Calculated properties

With hybrid DFT (HSE06), we obtain for a (100)-oriented surface of BaCa$_{2}$Au$_{2}$ [I4/mmm] (7.2 Å thick) a DOS within ~0.2 eV of E$_{F}$ of 0.568 states/eV per atom.

With rev-vdW-DF2, we obtain for Lu$_{6}$TeO$_{12}$ [R$\bar{3}$] a mean atomic volume of 13.0 Å³/atom.

With r²SCAN+rVV10, we obtain for neutral Te on the Se site (site 2 of 3) in Ge$_{8}$SSe$_{3}$Te$_{4}$ [Pm] (periodic cell with 32 atoms) an average outward movement of the atoms coordinating the defect site of 0.124 angstrom and a maximum host-atom displacement of 0.133 angstrom.

With DFT (r2SCAN), we obtain for a (100)-oriented surface of Ba$_{2}$Sr$_{3}$Pd [Immm] (8.8 Å thick) a DOS within ~0.2 eV of E$_{F}$ of 0.948 states/eV per atom.

Calculations on a (110)-oriented surface of LiPdH [P4/mmm] (3.9 Å thick) with DFT (r2SCAN) yield an electron affinity (EA) of 4.42 eV.

With DD-r²SCANH, we obtain for InGa$_{2}$P$_{3}$ [C2] a calculated largest energy gap near the Fermi level of 2.272 eV and a calculated HOMO-LUMO gap of 2.272 eV.

With DFT-PBEsol, we obtain for Y$_{8}$CTe$_{3}$S$_{3}$ [R$\bar{3}$m] a DOS within ~0.4 eV of E$_{F}$ of 0.441 states/eV per atom.

With hybrid DFT (HSE06), we obtain for GaAlP$_{2}$ [C2/m] a mean atomic volume of 20.8 Å³/atom.

With hybrid DFT (HSE06), we obtain for CsBH4 [F-43m] a mean atomic volume of 16.8 Å³/atom.

Calculations on Bi incorporated on the Si sublattice (site 3 of 3) in Nb$_{5}$Si$_{3}$ [Fmmm] (sublattice concentration 1/12) with DFT-PBEsol yield a DOS within ~0.4 eV of E$_{F}$ of 0.475 states/eV per atom.

With hybrid DFT (HSE06), we obtain for MgCdSSe [Pmc21] a calculated largest energy gap near the Fermi level of 2.821 eV and a calculated HOMO-LUMO gap of 2.821 eV.

Calculations on a neutral H interstitial in CrAsSe [P213] (24-atom cell, from the pure elements) with hybrid DFT (HSE06) yield a defect formation enthalpy ΔH$_{f}$ of 1.33 eV.

With hybrid DFT (HSE06), we obtain for a (010)-oriented surface of TlFeBr$_{3}$ [Pnma] (7.6 Å thick) an electron affinity (EA) of 3.22 eV.

Calculations on C incorporated on the O sublattice (6-fold site) in orthorhombic perovskite KNbO$_{3}$ (sublattice concentration 1/18) with hybrid DFT (HSE06) (remark: doubtful: differences from other cells or methods may come from unequal k-meshes, smearings or other settings) yield a largest single-site spin moment (m$_{max}$) of 1.122 Bohr magnetons.

With rev-vdW-DF2, we obtain for VRuAg2 [P4/nmm] a DOS within ~0.2 eV of E$_{F}$ of 0.510 states/eV per atom.

Calculations on the (10-11) surface of Ru3Co2Ni2 [R-3m] (8.9 Å film) with BEEF-vdW yield a net magnetic moment μ of 0.67 Bohr magnetons per atom.

With PBEsol+DMFT, we obtain for S incorporated on the O sublattice (next to 2 Mn and 1 W) in Mn$_{2}$HfWO$_{8}$ [Cmmm] (sublattice concentration 1/16) (remark: not the ground state) a largest screened d-shell local moment in the paramagnetic phase of 3.902 Bohr magnetons and a maximum instantaneous local moment of a d shell of 4.001 Bohr magnetons.

Calculations on a (101)-oriented film of SrNi$_{2}$Ga$_{2}$ (thickness t ≈ 12 Å (ordered-cell indices), Si substitution at the outermost Ga sites) with hybrid DFT (HSE06) yield a work function Φ of 4.24 eV.

With r²SCAN+rVV10, we obtain for a (110)-oriented surface of Nb$_{5}$WMn$_{4}$ [P4/mmm] (8.7 Å thick) (remark: doubtful: it includes the strain energy of another functional's geometry) a surface energy per unit area of 2.61 J m-2.

With DFT (LDA), we obtain for ZrO2 [Pca21] (remark: doubtful: it includes the strain energy of another functional's geometry) a formation energy of -3.82 eV atom⁻¹. Experiment gives ZrO2 (phase not stated) a formation enthalpy of -260 kcal/mol.

With DFT-PBEsol, we obtain for a (110)-oriented surface of Sc$_{4}$Zr$_{5}$ [I4/mmm] (13.5 Å thick) a surface energy per unit area of 1.25 J m-2.

With DFT (r2SCAN), we obtain for a neutral Fe vacancy in monoclinic FeNbO4 [P2/c] (24-atom cell, from the pure elements) a defect formation enthalpy ΔH$_{f}$ of 7.16 eV.

Calculations on Ca substituting for Ba in BaPd2SnSb [P-1] (1 in 6) with DFT-PBEsol yield a DOS within ~0.4 eV of E$_{F}$ of 0.499 states/eV per atom.

Calculations on a neutral Rh vacancy in Ru$_{4}$Rh$_{3}$ [P6$_{3}$/m] (ruthenium-rich, 28 atoms/cell) with SevenNet-0 (machine-learned potential) yield a defect formation enthalpy ΔH$_{f}$ of 1.58 eV.